Ga₆Ni₆Zr (space group Immm, no. 71) by DFT-r2SCAN => states at the Fermi level per eV per atom of its element (Zr 4d) 0.99, states at the Fermi level per eV per atom of its element (Ni 3d) 0.62, states at the Fermi level per eV per atom of its element (Ga 4s) 0.034, states at the Fermi level per eV per atom of its element (Ga 4p) 0.31
Sc4CuC2Bi (space group P-6m2) by DFT-r2SCAN => states at the Fermi level per eV per atom of its element (Sc 3d) 0.46, states at the Fermi level per eV per atom of its element (Cu 3d) 0.059, states at the Fermi level per eV per atom of its element (C 2p) 0.050, states at the Fermi level per eV per atom of its element (Bi 6s) 0.015, states at the Fermi level per eV per atom of its element (Bi 6p) 0.33
MgO₆PdRh₂ (space group Cmmm, no. 65) by DFT-r2SCAN => states at the Fermi level per eV per atom of its element (Pd 4d) 0.47, states at the Fermi level per eV per atom of its element (Rh 4d) 0.97, states at the Fermi level per eV per atom of its element (O 2p) 0.24
Ga₃LaMg (space group I4̄m2, no. 119) by DFT-r2SCAN => states at the Fermi level per eV per atom of its element (La 5d) 0.88, states at the Fermi level per eV per atom of its element (La 4f) 0.16, states at the Fermi level per eV per atom of its element (Ga 4s) 0.11, states at the Fermi level per eV per atom of its element (Ga 4p) 0.25